hydroxyl-covered wurtzite-type ZnO(0001) bearing 5.6 bridge-bonded OH groups per square nanometer, surface Zn atom (bonded to 3 O, and to O of the adsorbate; 1.4 Å below the adsorbate-free surface's top heavy atom) beside intact adsorbed acetylacetone (enol), surface concentration Γ = 0.92 nm⁻² by PBEsol ΔSCF on r2SCAN+rVV10 geometries (remark: the slab has an unscreened polarization field; the slab's own field lowers the top's lines by roughly 0.2 eV against the substrate's; its calibration, in a metal, may not carry over; at best metastable, as a reacted form is lower; a bond of the surface opens) → Zn 2p3/2 core-level binding energy (CLBE, from the surface's pre-adsorption vacuum level, aligned to one measured peak) 1024.44 eV